Calculated properties

Task: estimate the rev-vdW-DF2 result for the band of the O-H stretch of weakly hydrogen-bonded OH bonded to Si (one mode per cell) at the reacting site after the step O-SiMe3* + GaMe3 → O-GaMe2* + SiMe4 (earlier: SiMe3(NMe2) binds at O-H and loses NMe2 as HNMe2) on (101)-oriented alpha-cristobalite SiO2 with 4.9 Q3 Si-OH surface sites per nm² (lateral cell size 1.6 nm²) (remark: such values missed their lab check in r2SCAN+rVV10; the product may have lower forms).
Answer: harmonic vibrational frequency 3445 cm-1